Calculated properties

| Crystal | Functional | Remark | Electron barrier [eV] | Hole barrier [eV] |
|---|---|---|---|---|
| monoclinic NbSb2(001) deposited on cubic LuN(100) | r2SCAN+rVV10 with HSE06 band edges | this method failed a lab check: a barrier's change between two metals on one substrate | -0.0182 | 1.08 |
| hexagonal YSi2(10-10) deposited on monoclinic La2SiO5(010), fit 2 | r2SCAN+rVV10 with HSE06 band edges | this method failed a lab check: a barrier's change between two metals on one substrate | 2.68 | 3.56 |